HSE06 on r2SCAN geometries predicts that an In atom (bonded to 5 O; 3.88 Å from the defect) at an O vacancy with one H 2.8 Å away (charge -1; as H on metal; the missing O was bonded to 4 In; the metals nearest to the vacant site are In at 1.7 Å, In at 2.0 Å, In at 2.2 Å, In at 2.4 Å and Ga at 3.4 Å) in amorphous indium gallium zinc oxide with an atomic ratio of In:Ga:Zn = 3:2:1 (remark: such values missed their lab check, which had only other elements; a learned potential made the glass; it may ionize in a larger cell; metals trap two of the electrons, and in HSE06 such forms are almost never as stable as charge +1) has a C_Q (e²qQ/h) of ¹¹⁵In of 255 MHz.
HSE06 on r2SCAN geometries predicts that an In atom (bonded to 4 O at 2.01 to 2.08 Å) in amorphous In-Zn-O with In:Zn = 1:2 (defect-free, quenched sample 5) (remark: such values missed their lab check, which had only other elements; a learned potential made the glass) has a C_Q (e²qQ/h) of ¹¹⁵In of 168 MHz.
HSE06 on r2SCAN geometries gives an In atom (bonded to 5 O and 1 H; to 5 O without the defect; 2.18 Å from the defect) at an O vacancy with one H 2.8 Å away (charge -1; as H on metal; the missing O was bonded to 3 In; the metals nearest to the vacant site are In at 1.5 Å, In at 1.9 Å, In at 2.3 Å, In at 2.8 Å and In at 3.4 Å) in amorphous In-Zn-O with In:Zn = 5:1 (remark: such values missed their lab check, which had only other elements; a learned potential made the glass; metals trap two of the electrons, and in HSE06 such forms are almost never as stable as charge +1) a C_Q (e²qQ/h) of ¹¹⁵In of 203 MHz.
LAK on r2SCAN geometries predicts that an In atom (with a share of the trapped electrons; neighbours O at 2.08, 2.30, 2.30, 2.37 and 2.51 Å; nearest metal In at 2.72 Å; 4.16 Å from the defect) at interstitial H (charge -1; as a hydroxyl; nearest metals Ga at 2.3 Å, Zn at 2.6 Å, Ga at 2.6 Å, In at 2.8 Å and In at 2.8 Å) in amorphous indium gallium zinc oxide with an atomic ratio of In:Ga:Zn = 2:1:3 (remark: such values missed their lab check, which had only other elements; a learned potential made the glass; metals trap two of the electrons, and in HSE06 such forms are almost never as stable as charge +1; includes a lasting rearrangement of the glass) has a C_Q (e²qQ/h) of ¹¹⁵In of -456 MHz and an EFG asymmetry parameter η of 0.32.